Computed values

InGaZnO4 quenched into the amorphous state at 3 K ps⁻¹, O atom (bonded to 1 Ga and 2 Zn; to 1 In, 1 Ga and 2 Zn without the defect; 2.79 Å from the defect) at interstitial H (charge -1; as H on metal; nearest metals Ga at 1.6 Å, Zn at 2.0 Å, Ga at 2.7 Å, Ga at 2.8 Å and Zn at 3.0 Å) by r2SCAN (remark: not checked against measurements; a learned potential made the glass; usually not the lowest form at this charge; without the cell's charged background, about 0.2 eV higher per unit of positive charge; with the core hole its sign may differ) -> initial-state O 1s binding-energy shift (relative to its element's mean in the defect-free film) 0.41 eV, initial-state O 1s binding-energy shift (relative to the same atom without the defect) -0.22 eV
amorphous In-Ga oxide (In:Ga = 3:1), O atom (neighbours Ga at 1.82 Å (which has 4 O), In at 2.05 Å (5 O), In at 2.22 Å (7 O); 2.52 Å from the defect) at an O vacancy holding two H (charge 0; as two H on metals; the missing O was bonded to 1 In and 2 Ga; nearest metals Ga at 1.8 Å, In at 2.2 Å, Ga at 2.5 Å, Ga at 2.9 Å and Ga at 3.5 Å) by r2SCAN (remark: not checked against measurements; a learned potential made the glass; with the core hole its sign may differ) -> initial-state O 1s binding-energy shift (relative to its element's mean in the defect-free film) -0.34 eV, initial-state O 1s binding-energy shift (relative to the same atom without the defect) -0.80 eV
amorphous In-Ga-Zn oxide (In:Ga:Zn = 1:1:2), O atom (neighbours Ga at 1.82 Å (which has 4 O), In at 2.09 Å (5 O), In at 2.13 Å (5 O); 2.74 Å from the defect) at an O vacancy (charge +2; the missing O was bonded to 1 In and 2 Ga; nearest metals In at 2.2 Å, Ga at 3.0 Å, Ga at 3.0 Å, Zn at 3.1 Å and Ga at 3.4 Å) by r2SCAN (remark: not checked against measurements; a learned potential made the glass; without the cell's charged background, about 0.2 eV higher per unit of positive charge; with the core hole its sign may differ) -> initial-state O 1s binding-energy shift (relative to its element's mean in the defect-free film) 0.11 eV, initial-state O 1s binding-energy shift (relative to the same atom without the defect) 0.49 eV
a-InGaO (In:Ga = 1:2), O atom (bonded to 1 In and 2 Ga; to 2 In and 2 Ga without the defect; 2.85 Å from the defect) at interstitial H (charge -1; as a hydroxyl; nearest metals In at 2.6 Å, In at 2.7 Å, Ga at 2.9 Å, Ga at 3.0 Å and Ga at 3.2 Å) by r2SCAN (remark: not checked against measurements; a learned potential made the glass; metals trap two of the electrons, and in HSE06 such forms are almost never as stable as charge +1; includes a lasting rearrangement of the glass; without the cell's charged background, about 0.2 eV higher per unit of positive charge; with the core hole its sign may differ) -> initial-state O 1s binding-energy shift (relative to its element's mean in the defect-free film) -0.52 eV, initial-state O 1s binding-energy shift (relative to the same atom without the defect) -0.64 eV
amorphous InGaZnO_x (In/Ga/Zn molar ratio 5/1/3), O atom (bonded to 3 In; 2.97 Å from the defect) at an O vacancy holding two H (charge 0; as two H on metals; the missing O was bonded to 3 In and 1 Zn; nearest metals In at 2.0 Å, In at 2.5 Å, Zn at 2.5 Å, In at 2.7 Å and In at 2.8 Å) by r2SCAN (remark: not checked against measurements; a learned potential made the glass; includes a lasting rearrangement of the glass; with the core hole its sign may differ) -> initial-state O 1s binding-energy shift (relative to its element's mean in the defect-free film) -0.89 eV, initial-state O 1s binding-energy shift (relative to the same atom without the defect) -0.04 eV
amorphous InGaZnO_x (In/Ga/Zn molar ratio 2/1/1), O atom (of a hydroxyl; neighbours In at 2.14 Å (which has 5 O), In at 2.35 Å (6 O), In at 2.41 Å (6 O); H at 0.976 Å; 0.98 Å from the defect) at interstitial H (charge -1; as a hydroxyl; nearest metals In at 2.4 Å, In at 2.6 Å, Zn at 2.6 Å, In at 2.6 Å and In at 3.3 Å) by r2SCAN (remark: not checked against measurements; a learned potential made the glass; it may ionize in a larger cell; metals trap two of the electrons, and in HSE06 such forms are almost never as stable as charge +1; without the cell's charged background, about 0.2 eV higher per unit of positive charge; with the core hole its sign may differ) -> initial-state O 1s binding-energy shift (relative to its element's mean in the defect-free film) 0.40 eV, initial-state O 1s binding-energy shift (relative to the same atom without the defect) 0.38 eV
amorphous InGaZnO_x (In/Ga/Zn molar ratio 1/1/4), O atom (bonded to 1 In and 3 Zn; 3.59 Å from the defect) at an O vacancy holding two H (charge +2; as one H on metal and a hydroxyl; the missing O was bonded to 1 In and 3 Zn; nearest metals Zn at 1.9 Å, Zn at 2.0 Å, Zn at 2.4 Å, In at 2.6 Å and Ga at 3.1 Å) by r2SCAN (remark: not checked against measurements; a learned potential made the glass; without the cell's charged background, about 0.2 eV higher per unit of positive charge; with the core hole its sign may differ) -> initial-state O 1s binding-energy shift (relative to its element's mean in the defect-free film) 0.57 eV, initial-state O 1s binding-energy shift (relative to the same atom without the defect) 0.14 eV
non-crystalline In2O3, O atom (bonded to 4 In; 3.63 Å from the defect) at interstitial H (charge -1; as a hydroxyl; nearest metals In at 2.7 Å, In at 2.9 Å, In at 2.9 Å, In at 3.0 Å and In at 3.2 Å) by r2SCAN (remark: not checked against measurements; a learned potential made the glass; the structure isn't a minimum in HSE06; it may ionize in a larger cell; metals trap two of the electrons, and in HSE06 such forms are almost never as stable as charge +1; includes a lasting rearrangement of the glass; without the cell's charged background, about 0.2 eV higher per unit of positive charge; with the core hole its sign may differ) -> initial-state O 1s binding-energy shift (relative to its element's mean in the defect-free film) -0.03 eV, initial-state O 1s binding-energy shift (relative to the same atom without the defect) -0.27 eV